DFT results

| Crystal | System | Theory | Remark | Result |
|---|---|---|---|---|
| GaAs (110) surface, OH:Ga = 1:1 and H:As = 1:1 in the top layer, OH on Ga and H on As | reaction O-H* + ZnEt2 → O-ZnEt* + C2H6 (first ligand exchange), 1.35 nm² cell | transition-state theory on HSE06-D3(BJ)//r²SCAN+rVV10 | r2SCAN+rVV10 missed its lab check on barriers | log10 of the rate of crossing the barrier in s⁻¹ (from the gas at 1 Torr, per free site, 100 °C) 1.0; log10 of the rate of crossing the barrier in s⁻¹ (from the gas at 1 Torr, per free site, 200 °C) 0.6; log10 of the rate of crossing the barrier in s⁻¹ (from the gas at 1 Torr, per free site, 300 °C) 0.4; log10 of the rate of crossing the barrier in s⁻¹ (from the gas at 1 Torr, per free site, 400 °C) 0.3; log10 of the rate constant of crossing the barrier in s⁻¹ (from the adsorbed state, 100 °C) 2.8; log10 of the rate constant of crossing the barrier in s⁻¹ (from the adsorbed state, 200 °C) 4.8 |
| ferroelectric orthorhombic ZrO$_2$ | Ce substitutional on Zr ($\mathrm{Ce_{Zr}}$) | DD-RSH-CAM | a further charge may be stable; not checked against measurements | highest stable charge 0.00 e |
| Al(C$_2$H$_5$)F$_2$* dissociation to Al(C$_2$H$_5$)F* + F* on the (110) face of Al-terminated D0₂₃ (ZrAl3-type) ZrAl$_3$ | - | r²SCAN+rVV10//rev-vdW-DF2 | the same calculation in rev-vdW-DF2 missed its lab check | activation barrier from the adsorbed reactant 0.54 eV; energy of the transition state relative to the gas-phase reactant -1.79 eV |
| polar orthorhombic (Pca21) HfO2 with Ba on 6.25% of the cation sites and Mo on 6.25% of the cation sites | stress-free, one quasi-random Hf28Ba2Mo2O64 cell | HSE06 on r²SCAN+rVV10 geometries | not checked against measurements | calculated band gap (counting any defect levels) 2.97 eV |
| clean nickel (111) surface | ordered monolayer of the phosphonic acid C2H7O3P (R-PO(OH)2 → RPO3H* + ½ H2, R = ethyl), 3.21 molecules per nm², 1 per cell | BEEF-vdW on rev-vdW-DF2 geometries | not checked against measurements | reaction energy per molecule (from the uncoated surface and the gas, negative if favourable) -1.13 eV; work function of the uncoated surface 5.28 eV |
| gas-phase proton-transfer reaction WCl$_6$ + CH$_3$SH → W(CH$_3$S)Cl$_5$ + HCl | - | ωB97M-V//ωB97X-D3(BJ) | this method missed its lab check on transition metals' reaction enthalpies | reaction enthalpy at 298 K 1.9 kJ/mol; Gibbs energy of reaction at 100 °C and 1 bar 1.3 kJ/mol; Gibbs energy of reaction at 200 °C and 1 bar 1.2 kJ/mol; Gibbs energy of reaction at 300 °C and 1 bar 1.0 kJ/mol; Gibbs energy of reaction at 400 °C and 1 bar 0.7 kJ/mol |
| aqueous cleavage of the Si-O bond of Si(OSiH3)3-OH (a cluster model of SiO2) by OH⁻ with N(CH3)4⁺ | 3 further explicit waters, etchant at 1 mol/L, its parts already together, associative path | ωB97M-V/SMD//B3LYP-D4 | this method missed its lab check | gas-phase electronic part of the Gibbs energy barrier at 25 °C 80.2 kJ/mol; continuum solvation part of the Gibbs energy barrier at 25 °C -28.9 kJ/mol; zero-point part of the Gibbs energy barrier at 25 °C 2.0 kJ/mol; thermal enthalpy part of the Gibbs energy barrier at 25 °C -6.7 kJ/mol; entropic (-TΔS) part of the Gibbs energy barrier at 25 °C 18.0 kJ/mol |
| single H substituting for one O in amorphous In–Zn oxide of composition In:Zn = 5:1 | charge -1, with H bonded to In at 1.75 Å, In at 2.37 Å, and 2.58 Å from the nearest O | r²SCAN | a learned potential made the glass; this method's wavenumbers just missed their lab check | highest harmonic wavenumber of H 1642 cm-1; Bader charge of H -0.39 e |
| cluster of 3 Re atoms on the clean rutile TiO$_2$(110) surface | lowest form found, unreacted with the surface | r²SCAN+rVV10 | this method missed its lab check; rests on an intact structure that is metastable against reacting with the surface; depends on the slab's thickness | binding energy per atom against isolated adatoms (positive if bound) 1.96 eV; energy to detach one atom as an isolated adatom 2.72 eV |
| clean α-Al$_2$O$_3$(0001) surface | ordered monolayer of the carboxylic acid C7HF5O2 (R-COOH → RCOO* + H*, R = pentafluorophenyl, H* on a surface anion), 2.56 molecules per nm², 1 per cell | r²SCAN+rVV10 on rev-vdW-DF2 geometries | not checked against measurements | reaction energy per molecule (from the uncoated surface and the gas, negative if favourable) -2.83 eV |
| ZrO$_2$:(Sr,Nb) in the polar Pca2₁ phase, on 3.12% and 6.25% of cation sites respectively | stress-free, one quasi-random Zr29Nb2SrO64 cell, uniform polarization reversal through the tetragonal structure | r²SCAN | the same calculation in r2SCAN+rVV10 missed its lab check; real films switch at far lower fields | intrinsic coercive field from the path's steepest slope (forward) 9.1 MV/cm; intrinsic coercive field from the path's steepest slope (backward) 8.1 MV/cm |
| Si vacancy defect near the (001) Si/Si$_4$O$_5$N$_2$ interface | 2.1 Å into the Si from interface 1, at a site bonded to 4 Si | TASK | one site in one model; one charge is only metastable; the same calculation in HSE06 missed its lab check | transition level above valence band of Si (+2/+1) -0.53 eV; transition level above valence band of Si (-1/-2) 1.34 eV |
| amorphous InGaZnO4 with 6.9 OH per nm² | band of the O-H stretch of OH bonded to Ga (one mode per cell) at the reacting site before the step O-H* + AlMe3 → O-AlMe2* + CH4, 1.2 nm² cell | r²SCAN+rVV10 | such values missed their lab check in r2SCAN+rVV10; one small patch, and a learned potential made the glass | harmonic wavenumber 3814 cm-1; anharmonic wavenumber (Morse estimate) 3628 cm-1; harmonic wavenumber with D in place of H 2776 cm-1 |
| bare Mo(110) surface | surface Mo atom (bonded to 10 Mo, and to I of the adsorbate; level with the adsorbate-free surface's top heavy atom; one of 9 alike) beside reacted SiI4 (split into Si (on Mo) and 4 × I (on Mo)), coverage 0.89 per nm² | r²SCAN on r²SCAN+rVV10 geometries | other products may be lower | Bader charge of Mo (ground state) 0.10 e; Bader charge of Mo (with the core hole, counting its charge) -0.34 e; range of the initial-state Mo 3d5/2 shifts over the like atoms (highest less lowest) 0.07 eV |
| the third transition state in the aqueous cleavage of the Ta-O bond of TaO(OH)2-OTaO(OH)2 (a cluster model of Ta2O5) by HF2⁻ | 4 further explicit waters, etchant at 1 mol/L, a path on which the metal first binds the new group; at this point: 2 H transfers | B3LYP-D4/C-PCM | - | Ta-O distance (bond to the leaving group) 2.007 Å; magnitude of the imaginary frequency 692 cm-1 |
| beta-Si$_3$N$_4$ | Hf substitutional on Si paired with an interstitial O atom ($\mathrm{Hf_{Si}}$–$\mathrm{O_{i}}$), charge -2 | r²SCAN | - | Bader charge of N (one atom 2.1 Å from the defect's centre) -2.13 e; Bader charge of N (mean over 2 atoms 2.3 Å from the defect's centre) -2.14 e; Bader charge of Si (one atom 2.4 Å from the defect's centre) 3.10 e; Bader charge of N (one atom 2.6 Å from the defect's centre) -2.29 e; Bader charge of Si (mean over 2 atoms 2.8 Å from the defect's centre) 3.08 e; Bader charge of Si (mean over 2 atoms 3.0 Å from the defect's centre) 3.08 e |